- α-cristobalite SiO2(101) slab with single (Q3) silanols at a coverage of 4.9 nm⁻², surface O atom (bonded to Si, and to Al of the adsorbate; 0.3 Å below the adsorbate-free surface's top heavy atom) beside the adsorbed product of the step O-AlMe(OiPr)* + H2O → O-Al(OH)(OiPr)* + CH4 (earlier: AlMe2(OiPr) monomer binds at O-H and loses Me as CH4), at a coverage of 0.61/nm²: r2SCAN ΔSCF on r2SCAN+rVV10 geometries (remark: its lab check passed, but had no case like this; the product may have lower forms) core-level O 1s binding energy (from the vacuum level of the adsorbate-free surface, calibrated to one measured line) 536.94 eV, core-level O 1s binding-energy shift (relative to the substrate's own line) -1.04 eV, initial-state part of the O 1s shift (relative to the substrate's own line) -1.01 eV, final-state (screening) part of the O 1s shift (relative to the substrate's own line) -0.03 eV
- hydroxylated α-Al2O3(0001) termination with 15.3 μ-OH/nm², surface O atom (bonded to H and 2 Al, and to Ru of the adsorbate; donating 2 H bonds to O; 0.1 Å above the adsorbate-free surface's top heavy atom) beside the adsorbed product of the step Ru(dmbd)(CO)3 → Ru(dmbd)(CO)2* + CO (dmbd = 2,3-dimethylbutadiene), at a coverage of 0.73/nm²: PBEsol ΔSCF on r2SCAN+rVV10 geometries (remark: its lab check passed, but had no case like this; the product may have lower forms) core-level O 1s binding energy (from the vacuum level of the adsorbate-free surface, calibrated to one measured line) 535.74 eV, core-level O 1s binding-energy shift (relative to the substrate's own line) 1.40 eV
- hydroxylated monoclinic HfO2(-111), with 2.3 terminal OH and 2.3 bridging OH per nm², surface O atom (bonded to 2 Hf; accepting an H bond from N; 0.7 Å below the adsorbate-free surface's top heavy atom) beside reacted Sn(NMe2)4 (turned into C8H25N4Sn (with H from the slab, on Hf and O)), coverage 0.76 per nm²: HSE06 ΔSCF on r2SCAN+rVV10 geometries (remark: its lab check passed, but had no case like this; other products may be lower) core-level O 1s binding energy (from the vacuum level of the adsorbate-free surface, calibrated to one measured line) 534.31 eV, core-level O 1s binding-energy shift (relative to the substrate's own line) -0.89 eV